Simulation summary

With DFT-LDA, we obtain for Mg3Zn5S5Se3 in P3m1 a formation energy of -1.03 eV/atom. With DFT (PBEsol), we obtain for Nb5VAl2 in I4/mmm a formation energy of -0.13 eV/atom.